According to DFT (PBEsol), GaBr2I (space group P63/mmc) (-1.5% biaxial strain in the (11-20) plane, other dimensions held) has an energy relative to the unstrained cell of 2.813 meV/atom and a mean in-plane stress, positive in tension of -0.803 GPa.